With LDA, we obtain for the silver platinum boride AgPtB (No. 164) (-2% strain applied along the [11-20] axis) a calculated VBM–CBM gap of 0.00 eV.